Simulation summary

* Aurivillius-phase SrBi2Ta2O9 [Cmc21], As on O's site, on the 8b site with 1 Ta neighbours at a mean 1.89 Å, with the pure elements as reservoirs: DFT-HSE06 (remark: an unsure finite-size correction; not checked against measurements) formation energy with Fermi level in mid gap -0.31 eV, most stable charge with Fermi level in mid gap 7 e, formation energy with Fermi level at valence band top (charge +7) -13.46 eV
* reaction Al(C2H5)2(acac)* → Al(C2H5)(acac)* + C2H5* on Al-terminated NiAl(100), acac: acetylacetonate: RPBE//rev-vdW-DF2 activation barrier from the adsorbed reactant 0.43 eV, energy of the transition state relative to the gas-phase reactant -0.69 eV
* the aqueous cleavage of the Si-N bond of SiF3-N(SiH3)2 (a cluster model of silicon nitride) by H3PO4, 6 further explicit waters, etchant at 1 mol/L, associative path: PBE0-D3(BJ)/SMD//B3LYP-D4 (remark: this method missed its lab check) Gibbs energy of the product complex relative to the separated reactants (25 °C) -8.0 kJ/mol
* amorphous SiO2 containing one OH for every six silicon atoms (simulated as Si36O75H6), one NH3 molecule, at one cell's bottleneck, centred 2.04 Å from the nearest atom of the undisturbed glass, closest contact H to O 2.18 Å: r2SCAN+rVV10 (remark: not checked against measurements; the glass is a bond-switching model; one of the path's saddles is unconfirmed, so the barrier may be too low; a lower path may be missing) barrier to permeation (highest point of the easiest path through the glass, relative to the free gas) -0.11 eV, barrier to diffusion (highest point of the easiest path through the glass, relative to the lowest site) 0.73 eV, zero-point correction to the barrier to permeation 0.06 eV
* (0001)-oriented 4H-SiC with a single OH attached to every outermost silicon atom, surface O atom (bonded to Si, and to Si of the adsorbate; level with the adsorbate-free surface's top heavy atom) beside the adsorbed product of the step O-H* + SiH3(NiPr2) → O-SiH3* + HNiPr2, coverage 1.02 per nm²: PBEsol ΔSCF on r2SCAN+rVV10 geometries (remark: its lab check passed, but had no case like this; an idealized termination; the product may have lower forms) core-level O 1s binding energy (from the vacuum level of the adsorbate-free surface, calibrated to one measured line) 536.46 eV
* rutile GeO2 [P42/mnm], Ni on Ge's site, charge -2, spin 1, about D2h symmetry, nucleus: Ge with 6 O at 1.80 to 1.93 Å, 3.43 Å from the atom with the most spin, mean of 4 alike: DD-PBE0 on HSE06 geometries (remark: the isotropic part lacks core polarization) isotropic ⁷³Ge hyperfine coupling a -1.97 MHz, axial ⁷³Ge hyperfine coupling b (A∥ = a + 2b) -0.11 MHz
* gaseous Ni(allyl)2, name: bis(allyl)nickel: G0W0@ωB97X-D3(BJ)//ωB97X-D3(BJ) (remark: not checked against measurements) binding energy of occupied level 13 (counted from the highest, with levels of like energy grouped) 16.3 eV, binding energy of occupied level 14 (counted from the highest, with levels of like energy grouped) 18.5 eV, binding energy of occupied level 15 (counted from the highest, with levels of like energy grouped) 21.5 eV, binding energy of occupied level 16 (counted from the highest, with levels of like energy grouped) 25.2 eV
* bare (100) face of Si with tilted dimers in p(2×2) periodicity, one impact of a neutral 75 eV Ar atom, incident along the normal, on a line that passes 1.79 Å from Si at the top and 0.84 Å from Si 1.4 Å below the top, slab at 0 K, depths below the host's highest atom, negative above it: r2SCAN molecular dynamics (remark: one trajectory, not a mean) gain in potential energy (at 545.9 fs) 27.39 eV
* Zn-alloyed BaZrO3 perovskite with 1 Zn on the Ba sublattice per 8 formula units, stress-free, space group P1, pseudocubic axes a ≤ b ≤ c: DFT (LDA) (remark: not checked against measurements) lattice constant a 4.116 Å, lattice constant b 4.140 Å, lattice constant c 4.148 Å, volume per formula unit 70.67 Å³, mean bond angle at the anions that join octahedra 164.9 degrees, largest deviation of a cell angle from 90° 0.7 degrees
* zinc-blende BP [F-43m], interstitial C, neutral: HSE06 (partly with r2SCAN force constants) + T-matrix (remark: not checked against measurements; from a small supercell, whose images affect the defect strongly) lowest resonant phonon-scattering frequency (sharp or broad, from the scattering phase shifts) 4.4 THz
* single Si atom on a pristine freestanding 1H-WSe2 monolayer: HSE06-D3(BJ) on r2SCAN+rVV10 geometries (remark: barely checked against measurements; a lower state that displaces an atom of the sheet isn't counted) binding energy (at its deepest site, against the free atom, positive if bound) 1.38 eV
* 3C-GaP, N_P–O_P pair, charge -1, atom: O with 3 Ga at 1.93 to 2.02 Å, part of the defect: r2SCAN ΔSCF (remark: such values missed their lab check; one k-point can split like atoms by about 0.3 eV) core-level O 1s binding-energy shift (relative to O on P's site at charge +1) -1.08 eV, initial-state part of the O 1s shift (relative to O on P's site at charge +1) -1.23 eV, final-state (screening) part of the O 1s shift (relative to O on P's site at charge +1) 0.15 eV
* aqueous-phase Si-N cleavage by HF + H3PO4 in Si(NHSiH3)(NH2)2-NH2 (SiN cluster model), 3 further explicit waters, etchant at 1 mol/L, its parts already together, associative path: LC-ωPBE-D3(BJ)/SMD//B3LYP-D4 (remark: this method missed its lab check; in ωB97M-V/SMD it lies below a neighboring minimum, so is no barrier from that side) Gibbs energy of the third transition state relative to the separated reactants (H transfer, 25 °C) -94.3 kJ/mol
* corundum (Al2O3), F_O–Y_Al pair, charge 0, spin 1/2, about C1 symmetry, nucleus: Al with 6 O at 1.77 to 2.00 Å, 3.6 Å from the atom with the most spin: DFT-HSE06 (remark: this charge is never the stable one) quadrupole coupling eQVzz/h of ²⁷Al -7.87 MHz, field-gradient asymmetry η 0.22, net spin on the atom (in its Voronoi cell) 0.006 electrons, net s spin on the atom (in its PAW sphere) 0.003 electrons, net p spin on the atom (in its PAW sphere) 0.002 electrons, net d spin on the atom (in its PAW sphere) 0.001 electrons
* IrCl3* → IrCl2* + Cl* step on IrSi(011) with Si termination, axes b < a < c, and 19.1 Ir per nm² preadsorbed, 1.57 nm² cell: harmonic transition-state theory on optB88-vdW//rev-vdW-DF2 (remark: the same calculation in rev-vdW-DF2 missed its lab check on clean surfaces' barriers; the surface itself rearranges; may be too fast, as any rise to the separated fragments isn't counted) log10 of the reaction probability per collision from the gas (300 °C) 0.0
* InGaZnO4 [P2/m], Hf on In's site next to a vacancy of Ga, with its cations ordered, on the In site with 6 O neighbours at a mean 2.19 Å, net spin 1 μB at charge +1 and 2 μB at charge 0, in a metastable form at charge +1: HISS (remark: may be a broken-symmetry spin state; one charge is never the lowest (negative U); the carrier changes its orbital on the way; from an extrapolated curve; such barriers missed their lab check, and real ones can be far lower) classical capture barrier from the configuration-coordinate curves (hole capture at charge 0) 0.02 eV